First-principles data

According to r²SCAN, MoPt5Cu4(101) (P4/mmm) (film thickness 5.4 Å) has a density of states N(E) averaged over approximately EF ± 0.2 eV of 0.799 states/eV per atom.
At the LDA level, SrCoNi2 (R-3m) shows a density of states N(E) averaged over approximately EF ± 0.2 eV of 1.273 states/eV per atom, an average electron speed at the Fermi level of 1.967 10⁵ m/s, a DOS spin polarization near EF of -49.28 % and a maximum spin magnetic moment on a single atom of 1.343 μ_B.
According to MS-B86bl, CaLa2Pt2 (P4/mbm) has a density of states N(E) averaged over approximately EF ± 0.2 eV of 0.790 states/eV per atom.
At the LDA level, Heusler Rh2CuSn(110) (Fm-3m) (film thickness 8.7 Å) shows a density of states N(E) averaged over approximately EF ± 0.2 eV of 0.754 states/eV per atom.
According to HSE06, the (11-20) surface of PdAu3In3Sn3 (P3m1) (6.7 Å film) has a density of states N(E) averaged over approximately EF ± 0.2 eV of 0.426 states/eV per atom.
According to r²SCAN, a (110) film of YAlSi (about 7 Å thick (on the ordered crystal's own axes), with Ga for the outermost Al) has a density of states N(E) averaged over approximately EF ± 0.2 eV of 0.395 states/eV per atom.
At the PBEsol level, Ta5Pt(010) (Cmmm) (film thickness 13.5 Å) shows a density of states N(E) averaged over approximately EF ± 0.2 eV of 1.002 states/eV per atom.
At the LDA level, Rh(001) (Fm-3m) (film thickness 9.4 Å) shows a density of states N(E) averaged over approximately EF ± 0.2 eV of 1.542 states/eV per atom.
According to PBEsol, Ti3MnPd4(110) (P4/mmm) (film thickness 10.9 Å) has a density of states N(E) averaged over approximately EF ± 0.2 eV of 0.845 states/eV per atom, a DOS spin polarization near EF of -18.17 % and a maximum spin magnetic moment on a single atom of 2.015 μ_B.
According to PBEsol, the (001) surface of wolframite-type FeMoO4 (P2/c) (7.3 Å film) has a density of states N(E) averaged over approximately EF ± 0.2 eV of 0.285 states/eV per atom, a DOS spin polarization near EF of -99.28 % and a maximum spin magnetic moment on a single atom of 3.398 μ_B.
At the PBEsol level, the (100) surface of TiNb3Ga2 (Cmmm) (10.7 Å film) shows a density of states N(E) averaged over approximately EF ± 0.2 eV of 0.886 states/eV per atom.
According to PBEsol, BaIr2Sn2 (I4/mmm) has a density of states N(E) averaged over approximately EF ± 0.2 eV of 0.358 states/eV per atom.
At the LDA level, MoAs2 (C2/m) shows a density of states N(E) averaged over approximately EF ± 0.2 eV of 0.368 states/eV per atom.
At the WC level, In2Sn5 (Immm) shows a density of states N(E) averaged over approximately EF ± 0.2 eV of 0.472 states/eV per atom.
According to HSE06, NbMoSi(001) (Pnma) (film thickness 8.0 Å) has a density of states N(E) averaged over approximately EF ± 0.2 eV of 0.537 states/eV per atom.
At the rVV10 level, an ultrathin sheet of O3-CoO2 (layer count 4) shows a density of states N(E) averaged over approximately EF ± 0.2 eV of 0.816 states/eV per atom, a DOS spin polarization near EF of -69.94 % and a maximum spin magnetic moment on a single atom of 0.711 μ_B.
At the r²SCAN+rVV10 level, Ti4CoCu3 (I4mm) shows a density of states N(E) averaged over approximately EF ± 0.2 eV of 0.780 states/eV per atom.
At the r²SCAN level, Pd2Si(100) (P4/nmm) (film thickness 9.3 Å) shows a density of states N(E) averaged over approximately EF ± 0.2 eV of 0.268 states/eV per atom.
According to HSE12, the (11-20) surface of TiVMo2N4 (P-6m2) (4.2 Å film) has a density of states N(E) averaged over approximately EF ± 0.2 eV of 0.229 states/eV per atom.
According to SCAN+rVV10, Ba2MgAu (P4/mmm) has a density of states N(E) averaged over approximately EF ± 0.2 eV of 1.048 states/eV per atom.
According to LDA, the (001) surface of Sc4FeGa (C2/c) (10.6 Å film) has a density of states N(E) averaged over approximately EF ± 0.2 eV of 1.117 states/eV per atom.
According to PBEsol, Ir2Ni(100) (Immm) (film thickness 12.1 Å) has a density of states N(E) averaged over approximately EF ± 0.2 eV of 1.365 states/eV per atom.
According to r²SCAN, NbMoAl6(010) (C2/m) (film thickness 9.7 Å) has a density of states N(E) averaged over approximately EF ± 0.2 eV of 0.270 states/eV per atom, a DOS spin polarization near EF of -0.19 % and a maximum spin magnetic moment on a single atom of 0.168 μ_B.
At the HSE06 level, BaCaZn(110) (P4/nmm) (film thickness 10.9 Å) shows a density of states N(E) averaged over approximately EF ± 0.2 eV of 0.856 states/eV per atom.
According to PBEsol, the (100) surface of NbMoO4 (I-4m2) (6.0 Å film) has a density of states N(E) averaged over approximately EF ± 0.2 eV of 0.501 states/eV per atom.
According to r²SCAN+SOC, the (001) surface of BaSr2Pd (Cmcm) (15.5 Å film) has a density of states N(E) averaged over approximately EF ± 0.2 eV of 0.703 states/eV per atom.
At the r²SCAN level, V4AlC2P(11-20) (P-6m2) (film thickness 4.4 Å) shows a density of states N(E) averaged over approximately EF ± 0.2 eV of 0.594 states/eV per atom.
At the r²SCAN+SOC level, TaSiC2(010) (Cm) (film thickness 8.1 Å) shows a density of states N(E) averaged over approximately EF ± 0.2 eV of 0.368 states/eV per atom.
At the HSE06 level, PdZn5(110) (Amm2) (film thickness 4.6 Å) (remark: doubtful) shows a density of states N(E) averaged over approximately EF ± 0.2 eV of 0.288 states/eV per atom.
According to LDA, SrCaF2 (R-3m) has a density of states N(E) averaged over approximately EF ± 0.2 eV of 0.226 states/eV per atom and an average electron speed at the Fermi level of 2.990 10⁵ m/s.
At the HSE06 level, a (110) thin film of Mn2FeGa (approximately 8 Å thick, with Al on the outermost Ga sites) shows a density of states N(E) averaged over approximately EF ± 0.2 eV of 0.261 states/eV per atom, a DOS spin polarization near EF of -17.25 % and a maximum spin magnetic moment on a single atom of 3.936 μ_B.
At the PBEsol level, Sc3Rh2Ag(110) (P4/mmm) (film thickness 6.8 Å) shows a density of states N(E) averaged over approximately EF ± 0.2 eV of 0.681 states/eV per atom.